Q: What does DFT-r2SCAN give for La2GaSi (Amm2)?
A: The ΔHf is -0.78 eV per atom.

Task: estimate the DFT-r2SCAN result for SrAg2Zn2 (I4/mmm).
Answer: ΔHf -0.18 eV per atom

Q: What does DFT-r2SCAN give for Ti5TaNb6 (Cmmm)?
A: The ΔHf is 0.07 eV per atom.

Task: estimate the DFT-r2SCAN result for Hf9Mo4P (P63/mmc).
Answer: ΔHf -0.32 eV per atom

Task: estimate the DFT-r2SCAN result for SrYRh6B4 (Pmmm).
Answer: ΔHf -0.68 eV per atom

Task: estimate the r²SCAN+rVV10 result for C22H22MnN8O6S2 (P-1).
Answer: ΔHf -0.26 eV per atom

Q: What does DFT-r2SCAN give for Sr2Pt3CuSn4 (P-4m2)?
A: The ΔHf is -0.74 eV per atom.

Q: What does r²SCAN+rVV10 give for Sn2SCl2 (P21/m)?
A: The ΔHf is -0.86 eV per atom.

Q: What does DFT-r2SCAN give for ZrNiPdGa (F-43m)?
A: The ΔHf is -0.60 eV per atom.

Q: What does DFT-r2SCAN give for Sr2Cu4Ga3Al (P-4m2)?
A: The ΔHf is -0.30 eV per atom.

Q: What does DFT-r2SCAN give for NaPtIO6 (P-31c)?
A: The ΔHf is -0.76 eV per atom.

Q: What does DFT-r2SCAN give for ZrPt6In (P4/mmm)?
A: The ΔHf is -0.81 eV per atom.

Q: What does DFT-r2SCAN give for Ta2WRh (P4/mmm)?
A: The ΔHf is -0.28 eV per atom.

Q: What does DFT-r2SCAN give for Sr2Pt4Zn3Si (P-4m2)?
A: The ΔHf is -0.80 eV per atom.

Task: estimate the r²SCAN+rVV10 result for Ag6MoBr12 (R-3).
Answer: ΔHf -0.44 eV per atom

Task: estimate the DFT-r2SCAN result for Mg4Rh5In (P4/mmm).
Answer: ΔHf -0.50 eV per atom

Q: What does DFT-r2SCAN give for MgZr4Ir5 (P4/mmm)?
A: The ΔHf is -0.83 eV per atom.

Task: estimate the r²SCAN+rVV10 result for Rb2Pm2NpS6 (C2/m).
Answer: ΔHf -2.05 eV per atom

Task: estimate the r²SCAN+rVV10 result for C14H26Cl8Cu2N4O2 (P-1).
Answer: ΔHf -0.40 eV per atom

Q: What does DFT-r2SCAN give for Ti3VC2Sb2 (P3m1)?
A: The ΔHf is -0.68 eV per atom.

Task: estimate the r²SCAN+rVV10 result for AgPbMgCl5 (C2/c).
Answer: ΔHf -1.46 eV per atom

Q: What does DFT-r2SCAN give for NbCoRh (Ima2)?
A: The ΔHf is -0.26 eV per atom.

Q: What does r²SCAN+rVV10 give for Sr2AuAs (R-3m)?
A: The ΔHf is -1.03 eV per atom.

Q: What does DFT-r2SCAN give for La3Cu4Au2 (C2/m)?
A: The ΔHf is -0.47 eV per atom.

Task: estimate the DFT-r2SCAN result for Mn2CuAl3 (Cmmm).
Answer: ΔHf -0.29 eV per atom

Q: What does DFT-r2SCAN give for KSbO(OH)4 (P-1)?
A: The ΔHf is -1.40 eV per atom.

Task: estimate the DFT-r2SCAN result for Y3GeS2 (P-3m1).
Answer: ΔHf -1.88 eV per atom

Q: What does DFT-r2SCAN give for Fe6GaAl (P4/mmm)?
A: The ΔHf is -0.15 eV per atom.

Task: estimate the DFT-r2SCAN result for TmPtAl (Pnma).
Answer: ΔHf -1.29 eV per atom

Q: What does DFT-r2SCAN give for HgZrF5 (P21/c)?
A: The ΔHf is -3.28 eV per atom.

Q: What does DFT-r2SCAN give for LaClF2 (Cmcm)?
A: The ΔHf is -3.93 eV per atom.

Q: What does r²SCAN+U give for Zn2Mn2Nb2O9 (P-3c1)?
A: The ΔHf is -2.42 eV per atom.